First-principles data

According to r2SCAN+rVV10, CH4 adsorbed on bare 4H-SiC(11-20) (coverage 0.93 per nm², intact) has a shortest nonbonded H···Si distance between adsorbate H and surface Si of 2.22 Å and a largest adsorption-induced change in C-H bond length of 0.016 Å.